Calculated properties

compound	symmetry	case	functional	magnetic moment [μB/atom]
Co2 Cu1 Ru1	Cm, #8	(100) in-plane biaxial strain of +3%	PBEsol	0.91